Simulation summary

cubic MgTl2MnF6 (Fm-3m), oxygen dopant on a fluorine site, 1 of 18 replaced | r²SCAN | total spin magnetic moment of the cell 14 μB | maximum site-projected spin moment 4.441 μB